Computed values

With r²SCAN0, we obtain for AlB2-type YB2 (P6/mmm) a formation energy from the elements of -0.62 eV/atom. With revTPSS, we obtain for AuI (P42/ncm, #138) a formation energy from the elements of 0.07 eV/atom. Measurements on AuI (P42/ncm) find a formation enthalpy of 0 eV/atom (298 K).